Calculated properties

Compound	Space group	Case	Method	Remark	Surface energy γ [J/m²]
orthorhombic Mo2W(010) slab	Fmmm	4.4 Å slab	PBE	doubtful: it includes the strain energy of another functional's geometry	2.85
rhombohedral GaIn4P5(11-20) slab	R3m	4.2 Å slab	PBE+D3(BJ)	doubtful: it includes the strain energy of another functional's geometry	0.67
orthorhombic CsSrBr3 (cesium strontium bromide)	Pnma	(001) surface plane, 16.2 Å slab	WC	doubtful: it includes the strain energy of another functional's geometry	0.26
tetragonal Al2LaPd2(100) slab	P4/nmm	8.8 Å slab	PBEsol	-	1.32
BaPSe3	P21/c	(010) surface, 12.2 Å film	PW91	doubtful: it includes the strain energy of another functional's geometry	0.39
GaAlN2	P3m1	(11-20) surface, 4.8 Å film	PET-OMAD-S (machine-learned potential)	-	2.15
tetragonal Cu2Ge2HfTi(100) slab	I4mm	7.4 Å slab	PBE	doubtful: it includes the strain energy of another functional's geometry	1.93
tetragonal AlGa2P3(100) slab	I-4m2	7.7 Å slab	SevenNet-l3i5 (machine-learned potential)	-	0.77
C16 NiZr2(101) slab	I4/mcm	6.1 Å slab	MACE-MPA-0 (machine-learned potential)	-	1.71
monoclinic As2GeOSi(010) slab	Cc	12.7 Å slab	AM05	doubtful: it includes the strain energy of another functional's geometry	0.38
orthorhombic As2Ga3P(010) slab	Imm2	18.0 Å slab	r2SCAN	doubtful: it includes the strain energy of another functional's geometry	0.72
rhombohedral Pb5S3SeTe(11-20) slab	R3m	6.4 Å slab	PW91	doubtful: it includes the strain energy of another functional's geometry	0.51
rhombohedral Al2As3Ga3P2(11-20) slab	R3m	8.0 Å slab	SevenNet-l3i5 (machine-learned potential)	-	0.66
monoclinic NiPdSi2(010) slab	P2_1/m	6.7 Å slab	MACE-MPA-0 (machine-learned potential)	-	1.56
α-PbO2-type germanium dioxide(001) slab	-	4.8 Å slab	PBEsol	doubtful: it includes the strain energy of another functional's geometry	0.94
β-Ge3N4	P63/m	(0001) surface, 6.2 Å film	PBE	doubtful: it includes the strain energy of another functional's geometry	1.84
Al2NP	P3m1	(11-20) surface, 7.0 Å film	LDA	-	0.57
monoclinic Bi2In2Ni3(001) slab	C2/m	10.2 Å slab	PBEsol	-	0.88
trigonal C4PdPtRb4(11-20) slab	P-3m1	5.3 Å slab	MACE-MPA-0 (machine-learned potential)	-	0.18
matlockite (ClFPb)	-	(100) surface plane, 6.0 Å slab	LDA	-	0.52
GaVC2	P63mc	(10-10) surface, 5.7 Å film	PBE	-	1.22
rhombohedral PtTe(10-11) slab	R-3m	13.5 Å slab	PBEsol	-	0.91
tetragonal Cd2S2SeZn(100) slab	I-4m2	8.1 Å slab	PBEsol	-	0.40
ε-iron monosilicide(001) slab	-	4.4 Å slab	PBE	doubtful: it includes the strain energy of another functional's geometry	2.37